MgZnO2 (C2/m), (010) face, 6.0 Å film by DFT (PBEsol) → γ_surf 1.86 J/m2